{"formula": "niobium disulfide (NbS2)", "sg": "No. 136", "case": "external pressure of 2.5 GPa", "xc": "DFT-PBEsol", "N(E) within ~0.2 eV of EF [states/eV per atom]": 0.519}
{"formula": "InSiTe2S", "sg": "C2", "xc": "HSE06+D3(BJ)", "lowest optical phonon frequency at Γ (imaginary shown as negative) [cm-1]": 37.28}
{"formula": "ZrRuPdGa", "sg": "No. 119", "xc": "DFT-HSE06", "bulk modulus B0 [GPa]": 187}
{"formula": "LuCoIrGe2", "sg": "No. 119", "case": "ε_biax = +1.5% in the (001) plane, all other strains zero", "xc": "DFT-PBEsol", "lowest optical phonon frequency at Γ (imaginary shown as negative) [cm-1]": 84.44}